Calculated properties

formula; symmetry; case; functional; remark; mean phonon thermal conductivity κph at 600 K calculated using r2SCAN with a Hubbard U correction [W/mK]; smallest principal value of the lattice thermal conductivity tensor at 600 K from the Boltzmann transport equation with r²SCAN+U [W/mK]; ratio of maximum to minimum directional lattice thermal conductivity at 600 K from the Boltzmann transport equation with r2SCAN+U
CrNbP₄O₁₄; P1; temperature: 600; Boltzmann equation in r²SCAN+U; without scattering by spins; 2.15; 1.79; 1.55